compound & case & theory & remark & result \\
\hline
amorphous Si3N4 with 4.3 NH2 and 4.3 NH per nm² & reaction N-H* + HfCpCl3 → N-Hf(C5H5)Cl2* + HCl (HfCpCl3 = trichloro(cyclopentadienyl)hafnium) at a full inhibitor layer of acetic acid (bound by AcOH + NH2* → C2H3O2* + NH3; 4.3 per nm²), 1.16 nm² cell & r2SCAN+rVV10 & not checked against measurements; its edge-sharing tetrahedra may be unusually reactive; one patch of a glass that a learned potential made; the slab has a lower form & TS energy relative to separated reactants 0.78 eV; activation energy from the adsorbed state 1.79 eV; ETS(inhibited) − ETS(uninhibited), each at its best site 1.43 eV; energy of the separated products relative to the separated reactants 0.40 eV \\
methyl-terminated amorphous SiO2 with residual OH (2.8 Si-CH3 and 1.4 OH per nm²), a model of SiOCH & reaction Ru(chd)(CO)3 → Ru(chd)(CO)2* + CO (Ru(chd)(CO)3 = tricarbonyl(1,3-cyclohexadiene)ruthenium) at a full inhibitor layer of bis(dimethylamino)dimethylsilane (bound by SiMe2(NMe2)2 + H* → SiC4H12N* + C2H7N; 0.7 per nm²), 1.45 nm² periodic slab model & rev-vdW-DF2//r2SCAN+rVV10 & not checked against measurements; a spectator ligand has slipped on or left its metal; from a constrained structure, not a true saddle; one patch of a glass that a learned potential made; the constraint may raise the top; the slab may have a lower form; the true top may be higher & TS energy relative to separated reactants 1.93 eV; activation energy from the adsorbed state 2.48 eV; ETS(inhibited) − ETS(uninhibited), each at its best site 0.99 eV \\
bare Mo(110) & reaction Mo(MeCp)(CO)2(NO) → O* + C8H7MoNO2* (Mo(MeCp)(CO)2(NO) = dicarbonyl(methylcyclopentadienyl)(nitrosyl)molybdenum) at a full inhibitor layer of bis(dimethylamino)dimethylsilane (bound by SiMe2(NMe2)2 → SiC6H17N2* + ½ H2; 2.0 per nm²), 1.54 nm² cell & rev-vdW-DF2//r2SCAN+rVV10 & not checked against measurements; from a constrained structure, not a true saddle; the inhibitors move aside, over an unknown barrier; the top may be a constrained point on the way into the layer & TS energy relative to separated reactants -0.25 eV; ETS(inhibited) − ETS(uninhibited), each at its best site 5.90 eV \\
bare Ru(0001) & reaction RuO4 → RuO3* + O* at a full inhibitor layer of 1,2,4-triazole (bound by triazole → C2H3N3*; 3.8 per nm²), less one molecule per cell,, 1.57 nm² cell & rev-vdW-DF2//r2SCAN+rVV10 & not checked against measurements; from a constrained structure, not a true saddle & TS energy relative to separated reactants -4.35 eV; ETS(inhibited) − ETS(uninhibited), each at its best site 0.19 eV \\
W (110), bare & reaction [C2H3O2]* + MoCl5 → Cl* + [C2H3O2]MoCl4* at a full inhibitor layer of acetic acid (bound by AcOH → C2H3O2* + ½ H2; 7.4 per nm²), less one molecule per cell,, 1.48 nm² periodic slab model & r2SCAN+rVV10 & not checked against measurements; from a constrained structure, not a true saddle; the true top may be higher & TS energy relative to separated reactants 0.83 eV \\
amorphous HfO2 with 6.7 OH per 100 Å² of surface & reaction O-H* + HfCp2Cl2 → O-Hf(C5H5)2Cl* + HCl (HfCp2Cl2 = dichlorobis(cyclopentadienyl)hafnium) at a full inhibitor layer of bis(dimethylamino)dimethylsilane (bound by SiMe2(NMe2)2 + H* → SiC4H12N* + C2H7N; 1.7 per nm²), less one molecule per cell,, 1.19 nm² periodic slab model & ωB97M-V//r2SCAN+rVV10 & not checked against measurements; from a constrained structure, not a true saddle; one patch of a glass that a learned potential made & TS energy relative to separated reactants 0.14 eV; activation energy from the adsorbed state 1.60 eV; ETS(inhibited) − ETS(uninhibited), each at its best site 0.75 eV \\
Co (0001), bare & reaction Hf(NMe2)4 → Hf(NMe2)3* + NMe2* (Hf(NMe2)4 = tetrakis(dimethylamido)hafnium) at a full inhibitor layer of bis(dimethylamino)dimethylsilane (bound by SiMe2(NMe2)2 → SiC6H17N2* + ½ H2; 0.7 per nm²), 1.47 nm² periodic slab model & rev-vdW-DF2//r2SCAN+rVV10 & not checked against measurements; an unconfirmed saddle; the inhibitors move aside, over an unknown barrier & TS energy relative to separated reactants -1.16 eV; activation energy from the adsorbed state 0.45 eV \\
hydroxylated monoclinic ZrO2(-111), with 4.5 bridging OH per nm² & reaction O-H* + MoO2Cl2 → O-MoO2Cl* + HCl at a full inhibitor layer of bis(dimethylamino)dimethylsilane (bound by SiMe2(NMe2)2 + H* → SiC4H12N* + C2H7N; 2.3 per nm²), less one molecule per cell,, 1.33 nm² cell & optB88-vdW//r2SCAN+rVV10 & not checked against measurements; from a constrained structure, not a true saddle; the true top may be higher & TS energy relative to separated reactants -1.99 eV; activation energy from the adsorbed state 0.59 eV; ETS(inhibited) − ETS(uninhibited), each at its best site -0.12 eV \\